Simulation summary

Formula  Case  Theory  Remark  Segregation energy from a substitutional site in bulk Cu (negative if bound) [eV]
Zn at the Σ13 (431)[-111] symmetric tilt grain boundary in fcc Cu  substituting on the most compressed Cu site, one solute atom per 0.98 nm²  r2SCAN  this method missed its lab check  0.00